Compound  Space group  Method  Remark  Result
LiK2AgO2  I4/mmm  PBEsol+D3  doubtful: it includes the strain energy of another functional's geometry  formation energy per atom -1.14 eV per atom
CsCaBr$_2$Cl  Cmmm  DFT (r2SCAN)  -  average distance between Br and its 2 nearest neighbours 2.875 Å
YCuAu$_2$  P4/mmm  PET-OMAD-S (machine-learned potential)  -  C$_{44}$ 25.53 GPa; polycrystalline Poisson's ratio ν (Hill average) 0.409; v$_L$ (polycrystal) 3.284 km s⁻¹; isotropic aggregate V$_S$ 1.289 km s⁻¹; elastic-constant Debye temperature T$_D$ 164.8 K
MgZrPdGa  F-43m  PET-OMat-S (machine-learned potential)  -  v$_L$ (polycrystal) 4.732 km s⁻¹; isotropic aggregate V$_S$ 2.358 km s⁻¹; elastic-constant Debye temperature T$_D$ 300.8 K